First-principles data

According to GGA-PBEsol, the (100) surface of Cs2CdAsH in P21/m (7.2 Å film) has a γ_surf of 0.09 J m-2. According to HISS, the (100) surface of WRh3 in Pmmn (4.3 Å film) has a density of states N(E) averaged over approximately EF ± 0.2 eV of 0.702 states/eV per atom. According to GGA-PBEsol, Ga2Ir2LaSr in P-3m1 has a density of states N(E) averaged over approximately EF ± 0.2 eV of 0.623 states/eV per atom. At the r²SCAN level, Zn_Au (site 2 of 2) in AuSrAs in P-6m2 (1/12 substitution) shows a substitution energy E_sub of 0.82 eV. At the PET-OMat-S (machine-learned potential) level, a (100) slab of Pt2FeTi in I4/mmm (film 3.8 angstroms in thickness) shows a γ_surf of 2.09 J m-2. According to r²SCAN, a (100) slab of PtCo2 in C2/m (film 11.6 angstroms in thickness) has a net magnetization of 1.49 μB per atom. At the LDA level, a (100) slab of In2Au3Pt in C2/m (film 19.0 angstroms in thickness) shows a density of states N(E) averaged over approximately EF ± 0.2 eV of 0.312 states/eV per atom. At the GGA-PBEsol level, a (110) slab of PdRh2Ru in P4/mmm (film 5.7 angstroms in thickness) (remark: doubtful) shows a density of states N(E) averaged over approximately EF ± 0.2 eV of 1.213 states/eV per atom. At the HSE level, a (100) slab of NiVBaP2 in I-4m2 (film 3.9 angstroms in thickness) shows an ionization potential (IP) of 4.31 eV. At the r²SCAN level, Cu_Co (site 3 of 3) in NiPd2Pt2Co3 in P-4m2 (1/12 substitution) shows a density of states N(E) averaged over approximately EF ± 0.4 eV of 0.849 states/eV per atom, a spin polarization P close to the Fermi level of -64.92 %, a net spin magnetisation per cell of 32.73 μB and a highest spin moment of any atom of 2.293 μB. According to r²SCAN, Nb substituting for Ta in Na3TaS4 in I-42m (1 in 5) has a substitution energy E_sub of 0.25 eV. According to r²SCAN, a (11-20) slab of molybdenum sesquioxide (Mo2O3) in R-3c (film 9.3 angstroms in thickness) has a mean nearest-neighbour (NN) spacing of 2.014 Å, a z_max − z_min of the slab's atomic positions of 8.419 Å and a minimum interatomic distance of 1.917 Å.